{"compound": "InGaZnO4 (amorphous, low density, 5.53 g/cm³)", "system": "Zn atom (bonded to 4 O; to 5 O without the defect; 3.81 Å from the defect) at an O vacancy (charge 0; the missing O was bonded to 2 In and 1 Ga; nearest metals In at 1.5 Å, In at 2.0 Å, Ga at 2.9 Å, Ga at 3.2 Å and In at 3.2 Å)", "method": "r2SCAN", "remark": "not checked against measurements; a learned potential made the glass; with the core hole its sign may differ", "Zn 1s BE shift (initial state only) vs. mean Zn BE of the defect-free film [eV]": 0.32, "initial-state Zn 1s core-level shift (CLS) from the same atom's binding energy in the pristine structure [eV]": 0.38}